First-principles data

When a neutral vacant ruthenium site (site 1 of 3) in La$_{2}$Ru$_{3}$CoGa$_{4}$ [P$\bar{4}$m2, no. 115] (30-atom simulation cell, with respect to the elemental phases) is calculated with DFT (PBEsol), the formation energy E$_{f}$ is 0.1 eV.

When HfIrAl$_{2}$(010) surface [Cmcm, no. 63] (19.1 Å slab) is calculated with r2SCAN+SOC, the calculated energy band gap is 0.0 eV.

We ran HSE06 hybrid DFT on NiV$_{2}$O$_{6}$(001) surface [C2/c, no. 15] (8.0 Å slab) and found that its maximum local spin moment is 1.749 μB.

When CuInSn [R-3m] is calculated with PET-OMat-S (machine-learned potential), the atomic volume is 22 A^3/atom.